Computed values

We ran r²SCAN on ZnTe (space group F-43m) doped with 5.6×10²⁰ cm⁻³ Sb occupying 3.12% of the Te sublattice (regular array of uncharged dopant atoms, r2SCAN+rVV10-optimized cell of the undoped host, spin-orbit effects omitted) (remark: not checked against measurements) and found that its free holes per dopant is 1.

When AlP (space group F-43m) doped with 7.6×10²⁰ cm⁻³ C occupying 3.12% of the P sublattice (neutral dopants on a regular lattice, r2SCAN cell of the dopant-free crystal, SOC off) is calculated with TASK on r2SCAN geometries (remark: not checked against measurements), the free holes per dopant is 1.

When ZnTe (F-43m) with Na on 6.25% of the Zn sites (1.1×10²¹ cm⁻³) (periodic array of neutral dopants, at the undoped r2SCAN+rVV10 lattice, no spin-orbit coupling) is calculated with HSE06 on r2SCAN geometries (remark: not checked against measurements), the free holes per dopant is 1 and the calculated intrinsic band gap of the host material is 2.283 eV.

When GaAs (space group F-43m) doped with 6.9×10²⁰ cm⁻³ Ca occupying 3.12% of the Ga sublattice (neutral dopants on a regular lattice, r2SCAN cell of the dopant-free crystal, SOC off) is calculated with r²SCAN (remark: not checked against measurements), the free holes per dopant is 1.

When heavily Cd-doped GaAlAs₂ (P-4m2) with 3.12% substitution on the Al sublattice (3.4×10²⁰ cm⁻³) (neutral dopants arranged periodically in an ordered alloy, fixed undoped r2SCAN cell, without spin-orbit interaction) is calculated with LAK on r2SCAN geometries (remark: not checked against measurements), the free holes per dopant is 1.

We ran TASK on r2SCAN geometries on GaAlAs2 (P-4m2) with C on 1.56% of the As sites (3.4×10²⁰ cm⁻³) (ordered alloy, periodic array of neutral dopants, at the undoped r2SCAN lattice, no spin-orbit coupling) (remark: not checked against measurements) and found that its free holes per dopant is 1.

When 2H-MoTe2 (P63/mmc) with Sb on 2.08% of the Te sites (5.4×10²⁰ cm⁻³) (bulk layered crystal, periodic array of neutral dopants, at the undoped r2SCAN+rVV10 lattice, no spin-orbit coupling) is calculated with HSE06 on r2SCAN+rVV10 geometries (remark: not checked against measurements), the free holes per dopant is 1 and the calculated intrinsic band gap of the host material is 1.180 eV.

We ran LAK on r2SCAN geometries on AlSb (F-43m) with C on 3.12% of the Sb sites (5.4×10²⁰ cm⁻³) (periodic array of neutral dopants, at the undoped r2SCAN+rVV10 lattice, no spin-orbit coupling) (remark: not checked against measurements) and found that its free holes per dopant is 1.

When InP (space group F-43m) doped with 3.1×10²⁰ cm⁻³ Hg occupying 1.56% of the In sublattice (regular array of uncharged dopant atoms, r2SCAN+rVV10-optimized cell of the undoped host, spin-orbit effects omitted) is calculated with LAK on r2SCAN geometries (remark: not checked against measurements), the free holes per dopant is 1.

When cubic BN (F-43m) with C on 3.12% of the N sites (2.7×10²¹ cm⁻³) (periodic array of neutral dopants, at the undoped r2SCAN lattice, site symmetry -43m, no spin-orbit coupling) is calculated with LAK on r2SCAN geometries (remark: not checked against measurements; another form is close in energy, and other methods may prefer it), the free holes per dopant is 1.

We ran HSE06 on r2SCAN geometries on Si3Ge (P-4m2) with Tl on 3.12% of the Ge sites (3.8×10²⁰ cm⁻³) (ordered alloy, periodic array of neutral dopants, at the undoped r2SCAN lattice, no spin-orbit coupling) (remark: not checked against measurements) and found that its free holes per dopant is 1 and its calculated intrinsic band gap of the host material is 0.905 eV.

When V-doped SiGe (F-43m, 6.25% of Ge sites substituted, 1.5×10²¹ cm⁻³) (neutral dopants arranged periodically in an ordered alloy, fixed undoped r2SCAN cell, without spin-orbit interaction) is calculated with r²SCAN (remark: not checked against measurements; one dopant per cell can't show mixed charge states), the free holes per dopant is 1.